Co-Ru compound CoRu<sub>2</sub> [Fm-3m, cubic], constrained to the CoCu<sub>2</sub> lattice by DFT-r2SCAN → density of states within about 0.2 eV of the Fermi level 1.063 states/eV per atom, mean Fermi velocity 3.776 10⁵ m/s, spin polarisation near the Fermi level -8.38 %, largest spin moment on one atom 1.294 μB
magnesium tin sulfide MgSnS<sub>2</sub> [P4mm, tetragonal] by rev-vdW-DF2 → mean electron effective mass 0.35 m_e